{"formula": "Cs2Hg6S7", "sg": "P42nm", "xc": "PBE0", "formation energy [eV atom⁻¹]": -0.53}
{"formula": "alpha-dibismuth trimolybdenum dodecaoxide", "xc": "r2SCAN0", "formation energy [eV atom⁻¹]": -1.81}
{"formula": "cotunnite-type barium dibromide", "xc": "SCAN", "formation energy [eV atom⁻¹]": -2.52, "experiment": "formation enthalpy -180.4 kcal/mol (298 K)"}
{"formula": "beryllium telluride (BeTe)", "sg": "F-43m", "xc": "BEEF-vdW", "formation energy [eV atom⁻¹]": -0.34}